At the r2SCAN with a full core hole level, an O atom (neighbours Ga at 1.87 Å (which has 5 O), Ga at 1.90 Å (4 O), Ga at 1.93 Å (5 O)) in Ga$_{2}$O$_{3}$ with an amorphous structure (defect-free, quenched sample 8, 1 eV broadening, energy scale calibrated to ZnO's measured peak) (remark: such values missed their lab check; a learned potential made the glass) shows an energy position of peak 5 of 5 in the O K-edge X-ray absorption near-edge structure of 545.9 eV.
According to rev-vdW-DF2, Br in place of one Si atom 0.5 Å below the Si/Ti-terminated C54-TiSi2(131) surface (axes a < b < c, Br relaxes off the site) (remark: this method missed its lab check on pure metals; metastable, as the impurity lies lower away from the site) has a substitution energy of Br for Si (Br referenced to gas-phase HBr minus ½ H$_{2}$, Si to solid Si) of 0.05 eV and an E$_{seg}$ (vs. equivalent site 4.6 Å deep, negative when this site is preferred) of -1.58 eV.
At the GGA-PBEsol level, tetragonal (P42/nmc) ZrO2 (clamped to the polar phase's (101) plane at +3% biaxial strain, in its own lowest orientation) (remark: not checked against measurements; the tetragonal cell is distorted, and is tetragonal only on average) shows a minimum pseudocubic lattice parameter of 5.060 angstrom and a long-axis lattice parameter of the pseudocubic cell of 5.209 angstrom.
At the r²SCAN level, the complex formed by an interstitial fluorine atom and an aluminum dopant on a silicon site in 4H-SiC (on the hexagonal site of Si, net spin 0 μB at charge 0 and 1 μB at charge -1, in a metastable form at charge 0) (remark: one charge is never the lowest (negative U); this method missed its lab check) shows an acceptor ionization energy (0/−1) of 1.35 eV and a (0/−1) level's depth below the conduction band minimum of 1.26 eV.
According to DLPNO-CCSD(T)/CBS//B3LYP-D4 plus ωB97M-V/SMD solvation, the aqueous cleavage of the Si-Si bond of SiF3-SiH2BH3⁻ (a cluster model of boron-doped silicon) by F⁻ (3 further explicit waters, etchant at 1 mol/L, associative path) (remark: this method missed its lab check; the change with temperature is unreliable; continuum solvation is poor at so high a charge; a lower path may exist) has a log10 of the pseudo-first-order Eyring rate constant per bond in s⁻¹ at 80 °C and 1 mol/L etchant of -9.7.
According to GGA-PBEsol, the Sb-for-Si substitution at the coincidence interface of Ti(0001) on tetragonal MoSi$_{2}$(110) (one solute atom per 0.71 nm², matched at 4:9 surface cells, rotated by 0.1°, Ti strained by 2.8% and 2.5%) (remark: the same calculation in r2SCAN missed its lab check; an idealized interface, with no sites tried inside the Ti; a lower structure may exist; a lower, rearranged form isn't counted; the conductor would break within itself first) has a Δ(2γ_int) per solute atom in the Rice-Wang model, solute on the Ti fracture surface (negative = embrittling) of -1.43 eV.
According to GGA-PBEsol, a (111) superlattice composed of the perovskites BaTiO$_{3}$ and BaZrO$_{3}$ (3 and 1 cation planes in turn, stress-free, space group P1, pseudocubic axes a ≤ b ≤ c) (remark: the same calculation in r2SCAN+rVV10 missed its lab check; functionals give different space groups; the cell is polar, so this may be a frozen ferroelectric's response) has a polar soft-mode frequency ω$_{SM}$ along a of 90 1/cm, a frequency of the soft mode polarized along b of 90 1/cm, a wavenumber of the soft transverse optical phonon polarised along c of 145 1/cm, an a-axis soft-mode contribution normalized to the a-axis ionic dielectric constant of 0.31, a fraction of the b-axis ionic permittivity due to the soft mode of 0.13 and a fraction of the c-axis ionic permittivity due to the soft mode of 0.18.
According to HSE, the complex formed by a vacancy on the gallium sublattice and an oxygen dopant on an arsenic site in cubic GaAs (net spin 1 μB at charge -1 and 0 μB at charge -2) (remark: such barriers missed their lab check, and real ones can be far lower) has a classical barrier to electron trapping by the defect in charge state -1, from configuration-coordinate curves of 0.30 eV, a Marcus barrier height for electron trapping at the defect with charge -1 of 0.60 eV and a hole capture barrier from Marcus theory (initial charge state -2) of 0.13 eV.